Computed values

formula, system, functional, remark, result
H interstitial in an amorphous In-Ti mixed oxide (In:Ti = 5:1 by moles of metal), "155-atom sample no. 3, Fermi level at the conduction band minimum, against ½H2", HISS, a learned potential made the glass; not checked against measurements, "defect formation energy at the lowest-energy site, q = +1 -0.76 eV; defect formation energy at the lowest-energy site (q = -1, only the hydride counted for q = -1) 0.44 eV; lowest formation energy over all sites for a hydroxyl next to two trapped electrons at charge -1 -0.28 eV"
amorphous indium-zinc oxide (2:1 In:Zn), "11 non-hydroxyl O atoms (those within 4 Å of the defect) at interstitial H (charge -1; as a hydroxyl; nearest metals Zn at 2.5 Å, In at 2.5 Å, Zn at 2.5 Å, In at 2.9 Å and Zn at 3.1 Å)", DFT (r2SCAN), "not checked against measurements; a learned potential made the glass; it may ionize in a larger cell; metals trap two of the electrons, and in HSE06 such forms are almost never as stable as charge +1; without the cell's charged background, about 0.2 eV higher per unit of positive charge", mean initial-state chemical shift in O 1s binding energy with respect to the same sites in the defect-free host 0.23 eV